Compound	Space group	Case	Functional	Remark	Result
Au2CuSn3	R-3c	-	r²SCAN	doubtful: the average over energy may be far from the value at the Fermi level itself, and can even change the other way	density of states within about 0.4 eV of the Fermi level 0.335 states/eV per atom
Sn4S3Se5	P3m1	-	DFT-LDA	-	density of states within about 0.4 eV of the Fermi level 0.400 states/eV per atom
SnIn7Ag4	P-43m, No. 215	-	PW91	-	density of states within about 0.4 eV of the Fermi level 0.407 states/eV per atom
SnNb2WS8	C2/m, No. 12	-	GFN1-xTB (tight binding)	-	density of states within about 0.4 eV of the Fermi level 0.630 states/eV per atom; shear modulus (Hill average) 24.93 GPa; Young's modulus (Hill average) 63.26 GPa
Mo3TaS5Se3	Pm, No. 6	+1.5% axial strain in the [001] direction	PBE+rVV10L	-	density of states within about 0.4 eV of the Fermi level 0.235 states/eV per atom
E-phase NiTiSi	-	under biaxial strain of +2% in the (001) plane	GGA-PBEsol	-	density of states within about 0.4 eV of the Fermi level 0.572 states/eV per atom; energy relative to the unstrained cell 10.56 meV/atom; mean in-plane stress, positive in tension 6.390 GPa
TaGaC2	P3m1, No. 156	-	revPBE	-	density of states within about 0.4 eV of the Fermi level 0.279 states/eV per atom
GeSi2C2Sn	P3m1, No. 156	-0.8% axial strain in the [11-20] direction	GGA-PBE	-	density of states within about 0.4 eV of the Fermi level 0.126 states/eV per atom
WNb3O8	Cmmm, No. 65	under biaxial strain of -0.75% in the (100) plane	r²SCAN	-	density of states within about 0.4 eV of the Fermi level 0.404 states/eV per atom; energy relative to the unstrained cell 2.851 meV/atom; mean in-plane stress, positive in tension -4.795 GPa
TaMo3S8	P-6m2, No. 187	in the unit cell of Mo3VS8	GGA-PBE	doubtful	density of states within about 0.4 eV of the Fermi level 0.173 states/eV per atom
ZrW5N6	P-31m	+1% uniaxial strain along [1-100]	GGA-PBE	-	density of states within about 0.4 eV of the Fermi level 0.435 states/eV per atom; energy relative to the unstrained cell 1.275 meV/atom; uniaxial stress, positive in tension 3.950 GPa
MnCdSe2	R-3m, No. 166	under biaxial strain of -1.2% in the (0001) plane	GGA-PBEsol	-	density of states within about 0.4 eV of the Fermi level 0.239 states/eV per atom; largest spin moment on one atom 4.149 μB; energy relative to the unstrained cell 1.853 meV/atom; mean in-plane stress, positive in tension -1.133 GPa
Nb5HfC3N3	Cm, No. 8	-	WC	-	density of states within about 0.4 eV of the Fermi level 0.357 states/eV per atom
H3Cu2O3Cl	R-3m, No. 166	-	rSCAN	-	density of states within about 0.4 eV of the Fermi level 0.415 states/eV per atom
NbIr2RuO8	Imm2, No. 44	-	GGA-PBEsol	-	density of states within about 0.4 eV of the Fermi level 0.416 states/eV per atom
Sn	Imma, No. 74	-	DFT-LDA	-	density of states within about 0.4 eV of the Fermi level 0.521 states/eV per atom
VTi3O8	P-4m2, No. 115	+1.6% axial strain in the [001] direction	rSCAN	doubtful	density of states within about 0.4 eV of the Fermi level 0.226 states/eV per atom; spin polarisation near the Fermi level 98.98 %
Ru6NbTa5	C2/m, No. 12	-	GGA-PBEsol	-	density of states within about 0.4 eV of the Fermi level 0.849 states/eV per atom
Ni3PdSi8	Cmmm, No. 65	-	r²SCAN	-	density of states within about 0.4 eV of the Fermi level 0.272 states/eV per atom
Mo3WSTe7	Pm, No. 6	under +6.75% shear between [010] and [001]	r2SCAN+D3(BJ)	-	density of states within about 0.4 eV of the Fermi level 0.285 states/eV per atom; energy relative to the unstrained cell 7.280 meV/atom; shear stress 1.147 GPa
Sn5Li18Si3	P3m1, No. 156	-	GGA-PBEsol	-	density of states within about 0.4 eV of the Fermi level 0.222 states/eV per atom
Ni6Ir2GeSi7	Pm, No. 6	under biaxial strain of +0.5% in the (001) plane	GGA-PBEsol	-	density of states within about 0.4 eV of the Fermi level 0.269 states/eV per atom; energy relative to the unstrained cell 0.567 meV/atom; mean in-plane stress, positive in tension 1.442 GPa
CoSi2	Cmce, No. 64	in the unit cell of CoGe2	AM05	-	density of states within about 0.4 eV of the Fermi level 0.378 states/eV per atom
Ta5Ge3	I4/mcm, No. 140	-	GGA-PBE	-	density of states within about 0.4 eV of the Fermi level 0.487 states/eV per atom